r2SCAN+U+rVV10 predicts that thallium calcium vanadium chloride (TlCaVCl₆) in P312, trigonal has an electron mass (in the ab plane) of 46 m_e and an electron mass (along c) of 8.0 m_e.

r2SCAN+rVV10 predicts that AgCu2TaSe4 in P-42m has an electron mass (in the ab plane) of 0.93 m_e and an electron mass (along c) of 1.6 m_e.

r2SCAN+rVV10 predicts that Na₂BaGeTe₄ in I4̄2m, tetragonal has an electron mass (in the ab plane) of 0.35 m_e and an electron mass (along c) of 0.28 m_e.

r2SCAN meta-GGA predicts that Rb₂GeW₃O₁₂ in C2, monoclinic has an electron mass (at 20° from the normal to the ab plane) of 2.4 m_e and an electron mass (along b) of 3.3 m_e.

r2SCAN meta-GGA predicts that La₂PN in P2/c, monoclinic has an electron mass (at 3° from the normal to the ab plane) of 0.30 m_e, an electron mass (at 3° from a) of 0.91 m_e and an electron mass (along b) of 1.4 m_e.

r2SCAN+rVV10 predicts that C₇H₄BrF₂NO in P2₁2₁2₁, orthorhombic has an electron mass (along c) of 5.8 m_e, an electron mass (along a) of 6.6 m_e and an electron mass (along b) of 11 m_e.

r2SCAN meta-GGA gives Ba₃(BO₃)P in P6₃/mmc, hexagonal an electron mass (in the ab plane) of 1.6 m_e and an electron mass (along c) of 0.60 m_e.

r2SCAN+U gives Cs₂Mn(CO₃)₂ in R3̄m, rhombohedral an electron mass (in the ab plane) of 0.92 m_e and an electron mass (along c) of 4.5 m_e.

r2SCAN meta-GGA predicts that rubidium oxide (RbO₂) in Immm, orthorhombic has an electron mass (along c) of 1.1 m_e, an electron mass (along a) of 2.2 m_e and an electron mass (along b) of 4.1 m_e.

r2SCAN meta-GGA predicts that bismuth titanium niobium oxide (BiTiNbO₆) in P3̄1c, trigonal has an electron mass (in the ab plane) of 1.2 m_e and an electron mass (along c) of 0.69 m_e.

r2SCAN meta-GGA predicts that scandium tin niobium oxide (ScSnNbO₆) in P4₂nm, tetragonal has an electron mass (in the ab plane) of 2.0 m_e and an electron mass (along c) of 0.64 m_e.

r2SCAN+rVV10 gives silver mercury gold chloride (Ag₂HgAuCl₆) in P1, triclinic an electron mass (at 9° from [011]) of 5.3 m_e and an electron mass (at 12° from [01−1]) of 28 m_e.

r2SCAN meta-GGA predicts that Cs₃HSe₂O₈ in C2/c, monoclinic has an electron mass (at 5° from the normal to the bc plane) of 0.56 m_e, an electron mass (along b) of 0.58 m_e and an electron mass (at 5° from c) of 0.61 m_e.

r2SCAN+rVV10 predicts that barium thorium sulfide (BaTh₂S₅) in P2₁/c, monoclinic has an electron mass (at 5° from [10−1]) of 0.81 m_e, an electron mass (along b) of 0.86 m_e and an electron mass (at 14° from [101]) of 1.0 m_e.

r2SCAN+rVV10 predicts that BaLaCuS3 in Cmcm has an electron mass (along a) of 0.42 m_e, an electron mass (along b) of 0.82 m_e and an electron mass (along c) of 1.0 m_e.

r2SCAN+rVV10 gives cesium promethium holmium sulfide (Cs₄Pm₃HoS₈) in R3̄m, rhombohedral an electron mass (in the ab plane) of 0.48 m_e and an electron mass (along c) of 0.61 m_e.

r2SCAN+U gives MnGeTeO6 in P312 an electron mass (in the ab plane) of 0.34 m_e and an electron mass (along c) of 0.46 m_e.

r2SCAN+rVV10 predicts that C₂₀H₁₄Te₂ in C2/c, monoclinic has an electron mass (at 20° from the normal to the bc plane) of 3.0 m_e, an electron mass (at 20° from c) of 11 m_e and an electron mass (along b) of 25 m_e.

r2SCAN+rVV10 gives thallium lutetium telluride (TlLuTe₂) in R3̄m, rhombohedral an electron mass (in the ab plane) of 0.34 m_e and an electron mass (along c) of 1.9 m_e.

r2SCAN meta-GGA gives cesium indium molybdenum oxide (CsInMo₂O₈) in P3̄m1, trigonal an electron mass (in the ab plane) of 3.6 m_e.

r2SCAN meta-GGA gives SrP5 in P21 an electron mass (along b) of 0.37 m_e, an electron mass (at 8° from the normal to the bc plane) of 0.77 m_e and an electron mass (at 8° from c) of 1.1 m_e.

r2SCAN meta-GGA gives thallium gadolinium copper sulfide (TlGd₂CuS₄) in Cmcm, orthorhombic an electron mass (along a) of 0.38 m_e, an electron mass (along b) of 1.2 m_e and an electron mass (along c) of 8.4 m_e.

r2SCAN+rVV10 gives C14H18I2N2P2 in P21 an electron mass (along b) of 3.2 m_e.

r2SCAN meta-GGA gives sodium niobium nitride (NaNbN₂) in R3̄m, rhombohedral an electron mass (in the ab plane) of 0.58 m_e and an electron mass (along c) of 1.1 m_e.